DFT results

When ZnBe₂Te₃ (space group Cc, monoclinic) is calculated with r²SCAN (remark: signs depend on the cell's orientation), the e11 coefficient is 0.14 C/m², the e12 coefficient is -0.14 C/m², the e13 coefficient is 0.00 C/m², the e15 coefficient is 0.10 C/m², the e24 coefficient is 0.09 C/m² and the e26 coefficient is -0.13 C/m².

We ran r²SCAN on ordered Mg₀.₁₂₅Zn₀.₈₇₅O (space group Cm, monoclinic) (remark: signs depend on the cell's orientation) and found that its e31 coefficient is 0.00 C/m², its e32 coefficient is -0.01 C/m², its e33 coefficient is 0.01 C/m² and its e35 coefficient is -0.49 C/m².

We ran r2SCAN+rVV10 and r2SCAN on zinc-blende InP (space group F-43m, cubic) (remark: signs depend on the cell's orientation) and found that its e14 coefficient is 0.04 C/m². When it is measured, the piezoelectric coefficient e14 is 0.035 C/m² (sphalerite).

When ordered Hf₀.₅Ti₀.₅O₂ (space group P2₁2₁2, orthorhombic) is calculated with r²SCAN (remark: signs depend on the cell's orientation), the e14 coefficient is -0.44 C/m², the e25 coefficient is -0.41 C/m² and the e36 coefficient is 0.49 C/m².

We ran r²SCAN on Bi2Cu2O2SeS (space group P4mm) (remark: signs depend on the cell's orientation) and found that its e15 coefficient is 0.52 C/m², its e31 coefficient is 0.64 C/m² and its e33 coefficient is 0.93 C/m².

We ran r2SCAN+rVV10 and r2SCAN on BaAg₂SiSe₂S₂ (space group C2, monoclinic) (remark: signs depend on the cell's orientation) and found that its e34 coefficient is 0.08 C/m² and its e36 coefficient is 0.17 C/m².

When CrW₂Se₂S₄ (space group R3m, rhombohedral) is calculated with PBEsol+U (remark: signs depend on the cell's orientation), the e31 coefficient is 0.00 C/m², the e32 coefficient is 0.00 C/m², the e33 coefficient is 0.01 C/m² and the e35 coefficient is 0.00 C/m².

When wurtzite ZnTe is calculated with r2SCAN+rVV10 and r2SCAN (remark: signs depend on the cell's orientation), the e15 coefficient is -0.01 C/m², the e31 coefficient is -0.01 C/m² and the e33 coefficient is -0.10 C/m².

When HfZr3O8 (space group P1) is calculated with r²SCAN (remark: signs depend on the cell's orientation), the e11 coefficient is -0.02 C/m², the e12 coefficient is -0.03 C/m², the e13 coefficient is 0.08 C/m², the e14 coefficient is 0.00 C/m², the e15 coefficient is -0.02 C/m² and the e16 coefficient is -0.71 C/m².

We ran r²SCAN on Li₃NbO₄ (space group Pmn2₁, orthorhombic) (remark: signs depend on the cell's orientation) and found that its e15 coefficient is -0.15 C/m², its e24 coefficient is -0.17 C/m², its e31 coefficient is -0.29 C/m², its e32 coefficient is -0.24 C/m² and its e33 coefficient is 1.30 C/m².

We ran r²SCAN on Tb₃CuSnS₇ (space group P6₃, hexagonal) (remark: signs depend on the cell's orientation) and found that its e14 coefficient is 0.07 C/m², its e15 coefficient is 0.17 C/m², its e31 coefficient is 0.10 C/m² and its e33 coefficient is -0.90 C/m².

We ran r2SCAN and HSE06 on Ca₂LaRuO₆ (space group Pc, monoclinic) (remark: signs depend on the cell's orientation) and found that its e11 coefficient is -0.23 C/m², its e12 coefficient is 0.34 C/m², its e13 coefficient is 0.12 C/m², its e15 coefficient is -0.01 C/m², its e24 coefficient is -0.13 C/m² and its e26 coefficient is 0.08 C/m².

We ran r2SCAN and HSE06 on Dy₃NiGaS₇ (space group P6₃, hexagonal) (remark: signs depend on the cell's orientation) and found that its e14 coefficient is 0.01 C/m², its e15 coefficient is 0.15 C/m², its e31 coefficient is 0.01 C/m² and its e33 coefficient is -0.90 C/m².

We ran r²SCAN on Ba₂Si₃O₈ (space group P2₁, monoclinic) (remark: signs depend on the cell's orientation) and found that its e14 coefficient is -0.04 C/m², its e16 coefficient is -0.04 C/m², its e21 coefficient is 0.00 C/m², its e22 coefficient is 0.05 C/m², its e23 coefficient is 0.03 C/m² and its e25 coefficient is -0.05 C/m².

When ordered Hg₀.₅Zn₀.₅Te (space group Cm, monoclinic) is calculated with r2SCAN+rVV10 and r2SCAN (remark: signs depend on the cell's orientation), the e31 coefficient is 0.01 C/m², the e32 coefficient is -0.08 C/m², the e33 coefficient is 0.04 C/m² and the e35 coefficient is -0.06 C/m².

We ran r2SCAN+rVV10 and r2SCAN on SrMg2BiSb (space group P3m1) (remark: signs depend on the cell's orientation) and found that its e15 coefficient is 0.00 C/m², its e22 coefficient is 0.00 C/m², its e31 coefficient is -0.01 C/m² and its e33 coefficient is 0.01 C/m².